DFT results

PaVO4F (C2/m, No. 12) by r²SCAN => mean Bader basin volume (Pa) 14.8 Å³, mean Bader basin volume (V) 8.9 Å³, mean Bader basin volume (O) 15.7 Å³, mean Bader basin volume (F) 15.1 Å³
CrPa4O10 (P-1) by r²SCAN => states at the Fermi level 0.34 per eV per atom
KTlCu2F6 (I422) by r²SCAN+U => nearest neighbours (Cu–F) 1.89 Å, nearest neighbours (K–F) 2.88 Å, nearest neighbours (Tl–F) 2.88 Å
Ca2RuSbO6 (P21/c, No. 14) by r²SCAN => electrons per atom (filled shells, O 2p) 5.1, band centre from the valence band top (filled shells, O 2p) -4.31 eV
RbCaIrH6 (F-43m) by r²SCAN => field gradient Vzz (Rb) 0.00 ×10²¹ V/m², field gradient Vzz (Ca) 0.00 ×10²¹ V/m², field gradient Vzz (Ir) 0.00 ×10²¹ V/m², field gradient Vzz (H) 1.16 ×10²¹ V/m², field gradient's asymmetry (H) 0.02, quadrupole coupling size (H) 0.081 MHz
SrAl2Se4 (Cccm) by r²SCAN+rVV10 => electron density of states mass 0.66 m_e, effective density of conduction states at 300 K 1.4e+19 per cm³, distance to the next conduction band 0.03 eV, hole mass 0.85 m_e, hole density of states mass 2.1 m_e, effective density of valence states at 300 K 7.7e+19 per cm³
Co2Rh9Ir (P4/mmm), 193Ir Mössbauer spectrum by r²SCAN => isomer shift against Ir metal (Ir) 0.67 mm/s
Ho3Ag3Ga8 intermetallic (Immm, No. 71) by r²SCAN => states at the Fermi level 0.20 per eV per atom
strontium platinum aluminum silicide (Sr2Pt4Al3Si) (P-4m2, No. 115) by r²SCAN => mean Bader basin volume (Sr) 17.4 Å³, mean Bader basin volume (Pt) 30.4 Å³, mean Bader basin volume (Al) 7.4 Å³, mean Bader basin volume (Si) 15.0 Å³
CaZrRh intermetallic (P4/nmm, No. 129) by r²SCAN => reflectance (450 nm) 40 %, reflectance (550 nm) 37 %, reflectance (633 nm) 50 %, reflectance (650 nm) 53 %
KTl2YCl6 (P21/c) by r²SCAN+rVV10 => field gradient Vzz (K) 1.06 ×10²¹ V/m², field gradient's asymmetry (K) 0.28, quadrupole coupling size (K) 1.55 MHz, highest NQR line (K) 0.783 MHz, field gradient Vzz (Tl) 4.04 ×10²¹ V/m², field gradient's asymmetry (Tl) 0.66
BaAu2GeS4 (C2221, No. 20) by r²SCAN => volume 25 Å³ per atom
lithium beryllium oxide (Li2Be2O3) (C2/c, No. 15) by r²SCAN => hole mass (at 2° from the normal to the ab plane) 1.9 m_e, hole mass (along b) 6.8 m_e, hole mass (at 2° from a) 8.8 m_e
La5YAg6 intermetallic (Cmmm, No. 65) by r²SCAN => absorption of a small sphere in water (400 to 700 nm) 27 μm²/μm³, absorption of a small sphere in water (700 to 1350 nm) 7.6 μm²/μm³
Cs(NH3)2Cl (C2/c, No. 15) by r²SCAN+rVV10 => electron mass within layers 0.51 m_e, electron density of states mass 0.49 m_e, effective density of conduction states at 300 K 8.5e+18 per cm³, distance to the next conduction band 1.68 eV, hole mass 9.5 m_e, hole mass within layers 9.0 m_e
Sr3In4Pb intermetallic (Cmcm, No. 63) by r²SCAN => field gradient Vzz (Pb) -42.5 ×10²¹ V/m², field gradient's asymmetry (Pb) 0.49